First-principles data

With PBEsol + harmonic transition-state theory on rescaled r²SCAN geometries and vibrations, we obtain for oxygen diffusing interstitially in TaN [P-62m, hexagonal] (O displacing N from its site, fastest direction lying in the (001) plane) (remark: not checked against measurements; a lower path may have been missed) a log10 of the diffusivity in m²/s (100 °C) of -69.3, a log10 of the diffusivity in m²/s (400 °C) of -40.6, a log10 of the diffusivity in m²/s (800 °C) of -27.4, an activation energy of diffusion (Arrhenius slope at 400 °C) of 4.77 eV and a log10 of the diffusion prefactor D0 in m²/s (400 °C) of -5.0.
Calculations on the surface step Al(acac)(CH3)* → Al(CH3)* + acac* on the molybdenum (111) surface (acac: acetylacetonate) with harmonic transition-state theory on rev-vdW-DF2 (remark: this method missed its lab check on barriers) yield a log10 of the forward rate constant in s⁻¹ (200 °C) of -2.7, a log10 of the forward rate constant in s⁻¹ (300 °C) of 0.4, a log10 of the forward rate constant in s⁻¹ (400 °C) of 2.5 and a log10 of the backward rate constant in s⁻¹ (300 °C, per site at unit coverages) of 1.6.
Calculations on an In atom (bonded to 4 O and 1 H; to 5 O without the defect; 1.99 Å from the defect) at an O vacancy holding one H (charge +1; as H on metal; the missing O was bonded to 2 In and 2 Zn; nearest metals Zn at 1.9 Å, In at 2.1 Å, In at 2.2 Å, Zn at 2.3 Å and Zn at 3.0 Å) in amorphous In-Zn oxide (In:Zn = 1:1) with LAK on r²SCAN geometries (remark: such values missed their lab check, which had only other elements; a learned potential made the glass) yield a quadrupole coupling C_Q of ¹¹⁵In of -151 MHz.
Calculations on germanium diffusion via vacancies in TiB2 [P6/mmm, hexagonal] (on the Ti sublattice, in a pair with one Ti vacancy) with RPBE on r²SCAN geometries (remark: the same calculation in r2SCAN missed its lab check; may not be converged with the cell's size) yield an activation energy of diffusion at a fixed vacancy concentration of 3.94 eV.
Calculations on an O atom (bonded to 3 In and 1 Zn; 3.24 Å from the defect) at interstitial H (charge -1; as H on metal; nearest metals In at 1.9 Å, In at 2.2 Å, Ga at 2.9 Å, Zn at 2.9 Å and In at 3.1 Å) in amorphous InGaZnO_x (In/Ga/Zn molar ratio 10/1/1) with HSE06 on r²SCAN geometries (remark: such values missed their lab check; a learned potential made the glass; usually not the lowest form at this charge) yield a quadrupole coupling C_Q of ¹⁷O of -1.87 MHz.
Calculations on Ca-Ti co-doped h-BN-like AlN (8.33% Ca, 8.33% Ti of cation sites), constrained to be planar (in-plane cell vectors of the wurtzite phase's (0001) plane scaled by -3% biaxial strain, one special quasi-random Al40Ca4Ti4N48 cell) with r²SCAN+rVV10 yield an effective coordination number of Al of 3.2, a mean bond length of Al of 1.774 Å, an effective coordination number of Ca of 4.0, a mean bond length of Ca of 2.112 Å, an effective coordination number of Ti of 3.7 and a mean bond length of Ti of 1.866 Å.
Calculations on the reaction B2H6(g) → BH3* + BH3(g) (dissociative adsorption) at the two atoms of one dimer (bare Ge and bare Ge) on otherwise H-covered Ge(001)-2×1 with its in-plane lattice constant strained by +1.5% (2.64 nm² surface cell) with rev-vdW-DF2//r²SCAN+rVV10 (remark: not checked against measurements) yield an adsorption energy before reaction (negative if bound) of -0.28 eV, a reaction energy (from the separated reactants to the separated products) of 1.07 eV and a reaction energy (from the separated reactants to the separated products, at the best site found) of 0.79 eV.
Calculations on the ligand transfer F* + Zn(acac)2 → acac* + ZnF(acac), which hands acac to the added Al atom (originally bonded to 5 F) on α-AlF3(01-12) with one added AlF3 unit (1.92 nm² cell) with r²SCAN+rVV10 (remark: the saddle covers only part of the step) yield a O-Al distance at the transition state (a bond that the reaction forms) of 2.49 Å, a Zn-F distance at the transition state (a bond that the reaction forms) of 2.82 Å, a Zn-O distance at the transition state (a bond that the reaction breaks, shorter of two) of 1.93 Å, a Zn-O distance at the transition state (a bond that the reaction breaks, longer of two) of 1.98 Å, a F-Al distance at the transition state (a bond that the reaction breaks) of 1.64 Å and a lower bound on the transition state's imaginary frequency of 63 cm-1.
Calculations on an O atom (bonded to 3 Ga; 3.37 Å from the defect) at interstitial H (charge -1; as H on metal; nearest metals Ga at 1.6 Å, Ga at 2.3 Å, Ga at 3.0 Å, Ga at 3.1 Å and Ga at 3.2 Å) in Ga2O3 in the amorphous phase with r2SCAN meta-GGA (remark: not checked against measurements; a learned potential made the glass; usually not the lowest form at this charge; without the cell's charged background, about 0.2 eV higher per unit of positive charge; with the core hole its sign may differ) yield an initial-state O 1s binding-energy shift (relative to its element's mean in the defect-free film) of -0.16 eV and an initial-state O 1s binding-energy shift (relative to the same atom without the defect) of 0.02 eV.
With rev-vdW-DF2, we obtain for the reaction Si2H6* → 2 SiH3* on Ru/Si-terminated CsCl-type RuSi(110) precovered with 6.2 CO per nm² (surface cell area 0.97 nm²) (remark: this method missed its lab check on clean surfaces' barriers) a reverse activation barrier from the separately adsorbed products of 2.13 eV, an energy of the transition state relative to the gas-phase reactant of -0.05 eV and an energy of the transition state less that on the clean surface, both relative to the gas of 1.85 eV.
Calculations on the reaction AlH3(N(CH3)3)* → AlH3* + N(CH3)3* on Al/Rh-terminated RhAl(110) precovered with 3.0 CH2CHCH2 per nm² (1.01 nm² cell) with optB88-vdW//rev-vdW-DF2 (remark: the same calculation in rev-vdW-DF2 missed its lab check on clean surfaces' barriers; only an estimate, as no saddle converged) yield an activation barrier from the adsorbed reactant of 0.70 eV, an energy of the transition state relative to the gas-phase reactant of -1.53 eV and an energy of the transition state less that on the clean surface, both relative to the gas of 0.61 eV.
Calculations on the reaction HCl(g) → HCl(surface, split or whole) on initially adsorbate-free monoclinic WO3(001) after uptake of 3.7 HCl per nm² (1.08 nm² surface cell) with HSE06//r²SCAN+rVV10 (remark: not checked against measurements) yield a mean reaction energy (from zero up to this coverage) of -0.43 eV and a mean reaction energy (from 2.8 per nm² up to this coverage) of -0.37 eV.
Calculations on GaSb (F-43m) with Sn replacing 1.56% of the Ga atoms (2.7×10²⁰ cm⁻³) (periodically repeated neutral impurity, at the pure host's r2SCAN+rVV10 lattice constants, SOC not included) with LAK on r²SCAN geometries (remark: the same calculation in HSE06 missed its lab check; the sampled k-points may miss some valleys) yield a rise of the absorption edge (undoped host with as many electrons in jellium) of 0.384 eV, an optical effective mass (undoped host with as many electrons in jellium) of 0.162 m_e and a unscreened plasma energy (undoped host with as many electrons in jellium) of 1.53 eV.
With DFT (PBEsol), we obtain for NaCl-type GaN with 12.5% Zn and 12.5% Ge substitution on the cation sublattice (fully relaxed, single Ga36Zn6Ge6N48 SQS) (remark: not checked against measurements) a lattice constant a of 4.229 Å.
With ωB97M-V/SMD//B3LYP-D4, we obtain for Zr-O hydrolysis TS in water, Zr(OH)F2-OZr(OH)3 cluster model of ZrO2 (3 further explicit waters, in pure water, hydrolysis; at this point: Zr-O breaks) a Zr-O Wiberg bond order (bond to the leaving group) of 0.05, an intrinsic atomic orbital charge on the central Zr of 1.85 e and an intrinsic atomic orbital charge on the leaving O of -0.84 e.
With r2SCAN meta-GGA, we obtain for a Ga atom (bonded to 5 O; 3.91 Å from the defect) at an O vacancy (charge +2; the missing O was bonded to 3 In and 1 Ga; nearest metals In at 2.3 Å, In at 2.3 Å, Ga at 2.5 Å, In at 2.9 Å and Ga at 3.6 Å) in In-Ga-O in the amorphous phase (In:Ga at. ratio 1:2) (remark: not checked against measurements; a learned potential made the glass; includes a lasting rearrangement of the glass; without the cell's charged background, about 0.2 eV higher per unit of positive charge; with the core hole its sign may differ) an initial-state Ga 1s binding-energy shift (relative to its element's mean in the defect-free film) of 0.20 eV and an initial-state Ga 1s binding-energy shift (relative to the same atom without the defect) of 0.04 eV.
Calculations on an O atom (bonded to 1 In and 2 Ga; 2.76 Å from the defect) at an O vacancy (charge 0; the missing O was bonded to 1 In and 2 Ga; nearest metals Ga at 1.3 Å, In at 1.9 Å, Ga at 2.0 Å, Zn at 3.3 Å and Ga at 3.4 Å) in amorphous InGaZnO_x (In/Ga/Zn molar ratio 1/4/1) with LAK on r²SCAN geometries (remark: such values missed their lab check; a learned potential made the glass) yield a quadrupole coupling C_Q of ¹⁷O of 4.78 MHz.
With r²SCAN ΔSCF on r²SCAN+rVV10 geometries, we obtain for an F atom (bonded to Si, and to Ga of the surface; F-Si 1.76 Å, F-surface Ga 2.04 Å) of intact adsorbed SiF4 on pristine GaN (10-10) facet (areal coverage of 1.01 per square nanometer) (remark: its lab check passed, but had no case like this; partly dissociated, with a bond stretched by over 18%) a core-level F 1s binding energy (from the vacuum level of the adsorbate-free surface, calibrated to one measured line) of 691.20 eV.
Calculations on one impact of a neutral 35 eV Ar atom on bare W(110) (incident along the normal, aimed at a point 0.1 Å from the middle of the widest gap between the top atoms, on a line that passes 1.57 Å from W at the top and 1.73 Å from W at the top, slab at 0 K, depths below the host's highest atom, negative above it) with r²SCAN molecular dynamics (remark: one trajectory, not a mean) yield a kinetic energy of the projectile (at 37.9 fs) of 5.53 eV, a kinetic energy of the projectile (at 78.5 fs) of 4.37 eV, a kinetic energy of the projectile (at 104.1 fs) of 6.14 eV, a kinetic energy of the projectile (at 127.6 fs) of 6.43 eV and a kinetic energy of the projectile (at 151 fs) of 6.38 eV.
With r²SCAN+rVV10, we obtain for anion-doped polar o-Hf0.5Zr0.5O2 with 3.12% of the anion sites occupied by N and 1.56% of the O sites vacant as charge compensation (coherently strained (111) film, +2% biaxial, disorder represented by one Hf16Zr16O61N2 quasirandom cell, single ferroelectric domain, 1-axis long, 3-axis parallel to the fluorite-referenced polarization) (remark: not checked against measurements) a piezoelectric constant e33 of -1.18 C/m², a piezoelectric constant e31 of -2.21 C/m², a piezoelectric constant e32 of -1.70 C/m², a piezoelectric constant e15 of -0.37 C/m² and a piezoelectric constant e24 of 0.63 C/m².
With rev-vdW-DF2//r²SCAN+rVV10, we obtain for the reaction HBr(g) → HBr(surface, split or whole) on HBr/Si(111)-(2×2) (adatoms plus rest atoms) at 3.9 HBr nm⁻², from the clean surface (1.53 nm² surface cell) (remark: r2SCAN+rVV10 missed its lab check on metals; a rebuilt layer, which a real surface needn't reach) a mean reaction energy (from zero up to this coverage) of -2.59 eV and a mean reaction energy (from 2.0 per nm² up to this coverage) of -2.49 eV.
With ωB97M-V/SMD//B3LYP-D4, we obtain for the first transition state in the aqueous cleavage of the Si-C bond of Si(OH)2F-CH3 (a cluster model of a low-k organosilicate) by two HF (3 further explicit waters, etchant at 1 mol/L, its parts already together, associative path; at this point: Si-F forms) a Si-C Wiberg bond order (bond to the leaving group) of 0.80, an intrinsic atomic orbital charge on the central Si of 1.88 e, an intrinsic atomic orbital charge on the leaving C of -0.94 e and a Si-F Wiberg bond order (forming bond) of 0.18.
With r²SCAN on PBEsol geometries, we obtain for Nb randomly substituted for Rh in Rh [Fm-3m, cubic] (2.9 defects per 100 lattice sites) a rough share of the projected density of states at the Fermi level (on Rh) of 99 % and a rough share of the projected density of states at the Fermi level (on Nb) of 1 %.
Calculations on the aqueous cleavage of the Ga-P bond of Ga(OH)2(H2O)-PH2 (a cluster model of GaP) by H3PO4 (2 further explicit waters, etchant at 1 mol/L, a path on which the metal first binds the new group) with LC-ωPBE-D3(BJ)/SMD//B3LYP-D4 (remark: this method missed its lab check; includes the metal's uptake of water; the metal may hold too few waters) yield a Gibbs energy of the reactant complex relative to the separated reactants (25 °C) of -27.1 kJ/mol, a Gibbs energy of the first transition state relative to the separated reactants (Ga-O forms, 25 °C) of 6.1 kJ/mol, a Gibbs energy of the first intermediate relative to the separated reactants (with the bond whole and a new group other than water on the metal, 25 °C) of -46.2 kJ/mol, a Gibbs energy of the second transition state relative to the separated reactants (2 H transfers, 25 °C) of 5.4 kJ/mol, a Gibbs energy of the second intermediate relative to the separated reactants (with the bond whole and a new group other than water on the metal, 25 °C) of -27.1 kJ/mol and a Gibbs energy of the product complex relative to the separated reactants (25 °C) of -33.7 kJ/mol.
Calculations on the aqueous Si(OSiH3)F2-OSiH3 + HF2⁻ reaction (Si–O cleavage, SiO2 cluster model) (explicit solvation by 6 further H2O, 1 mol dm⁻³ etchant, by an associative mechanism) with PBE0-D3(BJ)/SMD//B3LYP-D4 (remark: this method missed its lab check) yield a Gibbs energy of the reactant complex relative to the separated reactants (25 °C) of 32.6 kJ/mol, a Gibbs energy of the first transition state relative to the separated reactants (Si-F forms, 25 °C) of 36.0 kJ/mol, a Gibbs energy of the first intermediate relative to the separated reactants (adduct, 25 °C) of 8.1 kJ/mol, a Gibbs energy of the second transition state relative to the separated reactants (Si-F forms and H transfer, 25 °C) of 41.9 kJ/mol, a Gibbs energy of the second intermediate relative to the separated reactants (adduct, 25 °C) of 13.1 kJ/mol and a Gibbs energy of the third intermediate relative to the separated reactants (adduct, 25 °C) of 8.8 kJ/mol.
With RPBE, we obtain for one Au atom adsorbed on the Ti(0001) slab with an applied equibiaxial tensile strain of 3% (remark: not checked against measurements) a hopping diffusion barrier in the easiest direction of 0.111 eV.
Calculations on an O vacancy with added 2 F near the interface of orthorhombic HfO2(100) on amorphous SiO2 (0.7 Å into the orthorhombic HfO2 from interface 1) with HSE06 hybrid DFT (remark: one site in one model; not checked against measurements) yield a binding energy (positive if bound) relative to 2 free F atoms (Fermi level at the CBM of orthorhombic HfO2) of 11.93 eV.
With HSE06 hybrid DFT, we obtain for an O vacancy with added NH near the interface of HfO2 on Si(001) (0.3 Å into the amorphous HfO2 from interface 1, the upper (001) face of Si against HfO2) (remark: one site in one model; a metastable level; the passivant doesn't stay bonded at the defect; its rebonding leaves an atom further out short of a bond; this method missed its lab check) a transition level above valence band of Si (-1/-2) of 0.42 eV.
Calculations on a phosphorus substitutional on gallium in luzonite Ga0.75Al0.25As [P-43m, cubic] (chemically ordered alloy) with r2SCAN meta-GGA yield a distance from the P atom to its nearest neighbour, As (charge 0) of 2.50 Å, a displacement of the P atom from the lattice site (charge 0) of 0.01 Å, a distance from the P atom to its nearest neighbour, As (charge -1) of 2.37 Å and a displacement of the P atom from the lattice site (charge -1) of 1.18 Å.
With r²SCAN + T-matrix and Boltzmann transport, we obtain for a rhenium substitutional on indium in ZnInGaO4 [R3m, rhombohedral] (ordered cell, q = +1, 3 unpaired spins, no phonon-electron scattering, n_def = 1e20 cm⁻³, 300 K, BTE-RTA) (remark: this method missed its lab check on dopants that give free carriers; the defect's scattering is probably a little low; leaves out scattering by the defect's spin or reorientation; the real, disordered material conducts heat much less well) a phonon frequency (below which 50% of the heat is carried) of 1.7 THz and a phonon mean free path (below which 50% of the heat is carried) of 170 nm.
With r²SCAN+rVV10, we obtain for a lead substitutional on aluminum in ordered AlSb0.75As0.25 [P-43m, cubic] (chemically ordered alloy) a unpaired electrons (charge +1) of 0.0, a unpaired electrons (charge 0) of 1, a unpaired electrons (charge -1) of 0.0 and a local moment on the Pb atom (charge 0, in its PAW sphere) of 0.08 μB.
With r²SCAN+rVV10, we obtain for a C atom (bonded to N and 3 C; C-N 1.48 Å, C-C 1.54 to 1.57 Å) of intact adsorbed W(NtBu)2(NMe2)2 on clean (0001) surface of β-Si3N4 (areal coverage of 0.67 per square nanometer) (remark: the surface is metastable, as it has a lower form; partly dissociated, with a bond stretched by over 18%) a height above the adsorbate-free surface's top heavy atom of 4.3 Å.